Calculated properties

AuIrTi (100) surface in C2/m, no. 12, 17.4 Å thick; GAM; calculated band gap 0.00 eV
Mo₃Ti₄ in C2/m, no. 12; DFT-HSE06; calculated band gap 0.00 eV